First-principles data

Crystal & Space group & System & Functional & Conduction-band effective mass [m0] & measured \\
\hline
KLiMgTe2 & I-4m2, no. 119 & - & r2SCAN, over all directions & 0.32 & - \\
alpha-TeO2 & P41212, no. 92 & - & HSE06 with spin-orbit coupling where it matters, over all directions & 1.53 & - \\
Ga2S3 & P21, no. 4 & - & r2SCAN+rVV10, without spin-orbit coupling, over all directions & 0.39 & - \\
ZnGeO3 & C2/c, no. 15 & - & HSE06 with spin-orbit coupling where it matters, over all directions & 0.31 & - \\
KBaSnTaO6 & F-43m, no. 216 & - & r²SCAN & 0.40 & - \\
CdZn3O4 & P3m1, no. 156 & - & HSE06 with spin-orbit coupling where it matters, over all directions & 0.24 & - \\
SiC & Pbca, no. 61 & - & r2SCAN, without spin-orbit coupling, over all directions & 0.42 & SiC (α, wurtzite, P63mc): electron mass 0.6 m_e \\
YCu2ScO4 & R-3m, no. 166 & - & r2SCAN, over all directions & 0.85 & - \\
Si4P2S5 & P42/mcm & carriers: electrons & HSE06 with spin-orbit coupling where it matters, over all directions & 3.29 & - \\
ZnBe3Se4 & I-42m, no. 121 & - & r2SCAN+rVV10, without spin-orbit coupling, over all directions & 0.41 & - \\
GaVI2Br & Cmcm, no. 63 & - & r2SCAN+rVV10 & 0.86 & - \\
Pr4PdO7 & C2/m, no. 12 & - & r2SCAN+rVV10 & 0.54 & - \\
orthorhombic LiGaS2 & - & - & r2SCAN, without spin-orbit coupling, over all directions & 0.45 & - \\
AlGeO2(AsO4) & P1 & - & r2SCAN+rVV10 & 0.49 & - \\
ScGaO3 & C2/m, no. 12 & - & HSE06 with spin-orbit coupling where it matters & 0.45 & - \\
Cs3AuI2 & P-3m1, no. 164 & - & r2SCAN+rVV10 & 0.53 & - \\
SrCu2O2 & I41/amd, no. 141 & - & r2SCAN, over all directions & 0.48 & - \\
PbMg4Zn14Sn3Te2O32 & C2, no. 5 & - & r2SCAN, without spin-orbit coupling, over all directions & 0.29 & - \\
NaAgSc2O4 & P-3m1, no. 164 & - & r2SCAN+rVV10 & 4.09 & - \\
W18O53(O2) & P-1, no. 2 & - & r2SCAN, over all directions & 0.80 & - \\
CaMgS2 & P3m1 & - & r2SCAN+rVV10, without spin-orbit coupling, over all directions & 0.50 & - \\
Be7Si11C4N14 & Pmc21, no. 26 & - & r²SCAN & 0.62 & - \\
Cu3GaAl8O15 & P1 & - & r2SCAN, without spin-orbit coupling, over all directions & 0.65 & - \\
CuMgBeAlS4 & P21/c & - & r2SCAN, without spin-orbit coupling, over all directions & 0.59 & - \\